Simulation summary

compound, case, method, remark, result
monoclinic hafnia, "complex formed by the N interstitial and the H interstitial, μ_tot(q = +1) = 1 μB, μ_tot(q = 0) = 0 μB, q = 0 in a metastable atomic configuration", DD-r2SCAN, one charge is never the lowest (negative U); such values missed their lab check, "lattice relaxation energy in charge state +1, starting from the relaxed structure of charge state 0 1.47 eV; Huang–Rhys factor on the q = +1 potential energy surface, starting from the q = 0 structure 38; effective phonon frequency ħΩ for charge state +1 in the +1/0 configuration coordinate diagram 35 meV; lattice relaxation energy in charge state 0, starting from the relaxed structure of charge state +1 1.57 eV; Huang–Rhys factor on the q = 0 potential energy surface, starting from the q = +1 structure 39; effective phonon frequency ħΩ for charge state 0 in the +1/0 configuration coordinate diagram 37 meV"
low-density a-InGaZnO₄ (ρ = 4.75 g/cm³), "10 non-hydroxyl O atoms (those within 4 Å of the defect) at interstitial H (charge +1; as a hydroxyl; nearest metals Ga at 2.4 Å, In at 2.7 Å, Zn at 2.9 Å, In at 2.9 Å and Zn at 3.2 Å)", r²SCAN, "not checked against measurements; a learned potential made the glass; without the cell's charged background, about 0.2 eV higher per unit of positive charge", average initial-state O 1s BE shift vs. the same atoms in the defect-free cell 0.27 eV